Computed values

Compound & Symmetry & Case & Theory & Remark & Result \\
\hline
La$_{12}$Y$_{11}$AlO$_{24}$(O$_{2}$)$_{12}$ & No. 8 & - & r2SCAN meta-GGA & - & formation energy -3.10 eV per atom \\
Rh$_{6}$AgIn$_{5}$ & No. 65 & (100) slab & r2SCAN meta-GGA & - & surface energy 1.47 J/m² \\
Bi$_{2}$Sb$_{2}$Te$_{2}$S & No. 166 & (0001) slab & r2SCAN+D4 & - & surface energy 0.16 J/m² \\
LiTbS2 & R-3m & (10-14) surface, slab: large & the study of adsorption in HSE06+D4 (starting from r2SCAN+rVV10's structures) & - & adsorption energy of CO by HSE06+D4 -0.47 eV \\
Sc$_{4}$AsS$_{2}$ & No. 63 & (023) slab & r2SCAN+rVV10 & - & work function 3.38 eV \\
HfZr2Al4C6 & R-3m & - & r2SCAN meta-GGA & - & magnetic moment 0.00 μB per atom \\
La$_{4}$Ni$_{3}$RuSi$_{4}$ & No. 115 & - & r2SCAN meta-GGA & - & volume 20.5 Å³ per atom \\
Sc3C4 & P4/mnc & interstitial F & r2SCAN meta-GGA & - & change of the cell's net moment with one F atom added 0.00 μB \\
La$_{2}$C$_{2}$Se & No. 15 & (31$\bar{1}$) slab & r2SCAN meta-GGA & - & surface energy 0.61 J/m² \\
AgCu$_{15}$Al$_{16}$Se$_{24}$S$_{8}$ & No. 1 & - & B3LYP & - & computed band gap 2.63 eV \\
Li2SiOS2 & Cmc21 & - & r2SCAN meta-GGA & - & volume 17.0 Å³ per atom \\
CuSbS$_{3}$ & No. 62 & - & r2SCAN+rVV10 & - & shear modulus 16 GPa; Young's modulus 41 GPa \\
Zr$_{6}$O$_{2}$N & No. 58 & (112) slab & r2SCAN meta-GGA & - & work function 3.31 eV \\
LaHBrF & No. 166 & (0001) slab & r2SCAN meta-GGA & - & surface energy 0.02 J/m² \\
zinc pyroarsenate & No. 12 & - & r2SCAN+rVV10 & - & shear modulus 37 GPa; Young's modulus 101 GPa \\
ordered Hf$_{0.75}$Zr$_{0.25}$O$_{2}$ & No. 2 & - & r2SCAN meta-GGA & without LO-TO splitting & highest zone-center phonon 766 cm⁻¹ \\